{"compound": "strontium titanium aluminum oxide Sr₂TiAlO₆", "space_group": "Fm3̄m, No. 225", "system": "on the lattice of Sr2ZrAlO6", "method": "r2SCAN", "electron-phonon coupling constant λ": 0.219, "electrons' mean free path at 300 K [nm]": 4.313}
{"compound": "TlSbTeO₆", "space_group": "P312, No. 149", "system": "+2% biaxial strain in the (0001) plane, other dimensions held", "method": "PBEsol", "lowest optical phonon at the zone centre (negative if imaginary) [cm⁻¹]": 40.28, "mean electronic relative permittivity": 3.980, "long-wavelength refractive index (mean over directions)": 1.995, "birefringence (extraordinary less ordinary index)": -0.101}
{"compound": "TlLi₂PO₄", "space_group": "I4̄2m, No. 121", "system": "-1% uniaxial strain along [100]", "method": "r2SCAN", "remark": "without LO-TO splitting", "top optical phonon [cm⁻¹]": 984}
{"compound": "MoRh", "space_group": "P21/m", "system": "on the lattice of TaRh", "method": "HSE06", "density of states within about 0.2 eV of the Fermi level [states/eV per atom]": 0.719, "mean Fermi velocity [10⁵ m/s]": 5.341}